HSE06 on r²SCAN geometries run on a-InGaZnO4 (cooling rate 270 K/ps), O atom (bonded to 2 In and 2 Zn at 1.91 to 2.31 Å), no defects, quench #7 (remark: such values missed their lab check; a learned potential made the glass) finished: NQCC C_Q for ¹⁷O = -3.54 MHz